DFT results

compound & space group & case & method & result \\
\hline
Hf2Zr3O10 & I4/mmm & +2.25% biaxial strain in the (001) plane & DFT-PBE & electron effective mass m* 0.88 mₑ \\
Fe$_2$CoPtNi$_4$ & Pmmm & shear strain of +0.75% between the [100] and [010] directions & DFT-PBEsol & magnetic moment 1.3 μB per atom \\